amorphous In-Zn mixed oxide with a molar In-to-Zn ratio of 1:5, Zn atom (bonded to 4 O; to 5 O without the defect; 2.69 Å from the defect) at interstitial H (charge +1; as a hydroxyl; nearest metals Zn at 2.4 Å, Zn at 2.4 Å, Zn at 2.6 Å, Zn at 2.7 Å and Zn at 2.7 Å) by DFT (r2SCAN) (remark: such values missed their lab check; a learned potential made the glass) -> C_Q (e²qQ/h) of ⁶⁷Zn 23.6 MHz, electric-field-gradient (EFG) asymmetry η 0.32
La interstitial in a-LaAlO₃, Fermi level at mid-gap by DD-PBE0 on r²SCAN geometries (remark: not checked against measurements; a learned potential made the glass) -> q of the most stable charge state 3 e
Si₂N₂O (Cmc2₁), V(N), charge 0, spin 1/2, about C1 symmetry, nucleus: N with 3 Si at 1.71 to 1.72 Å, 4.67 Å from the atom with the most spin by r²SCAN on HSE06 geometries (remark: a lower, rearranged state exists; the state is in doubt; in a test radical the isotropic part was over 25% off the all-electron value) -> ¹⁴N isotropic hyperfine coupling constant 14.8 MHz, nitrogen-14 anisotropic hyperfine parameter (A∥ − a)/2 2.90 MHz
NH₃ on Si-terminated MnP-type RhSi(011), axes b < a < c by rev-vdW-DF2 -> shortest interfacial N–Si bond, adsorbate N to surface Si 1.98 Å, intramolecular N–H bond length of the adsorbed species 1.03 Å
gaseous Pt(CO)2(PF3), name: dicarbonyl(trifluorophosphine)platinum by ωB97M-V//ωB97X-D3(BJ) -> Pt 5d character of the orbital vacated on vertical ionization 44 %, C 2p character of the orbital vacated on vertical ionization 13 %, P 3s character of the orbital vacated on vertical ionization 11 %, O 2p character of the orbital vacated on vertical ionization 11 %, P 3p character of the orbital vacated on vertical ionization 6 %, C 2s character of the orbital vacated on vertical ionization 6 %
Ru2B3 (P63/mmc) by DFT (PBEsol) (remark: not checked against measurements) -> total Fermi surface area, summed over both spins 20.8 Å⁻², v_F (Fermi-surface average) 6.97 ×10⁵ m/s, Fermi-level DOS per atom 0.193 states/(eV atom)
the gas-phase reaction InCl2(StBu) → InCl2 + StBu by CCSD(T)//PBE0-D3(BJ) (remark: not checked against measurements) -> enthalpy of bond dissociation at 298 K 283.9 kJ mol⁻¹
GaN, P(N), charge +1, spin 1/2, about C1 symmetry, nucleus: N with 4 Ga at 1.93 to 1.97 Å, 3.2 Å from the atom with the most spin by PBEsol on HSE06 geometries -> ¹⁴N isotropic hyperfine coupling constant 3.54 MHz, nitrogen-14 anisotropic hyperfine parameter (A∥ − a)/2 3.36 MHz, spin-up minus spin-down electron count in the atom's Voronoi cell 0.065 electrons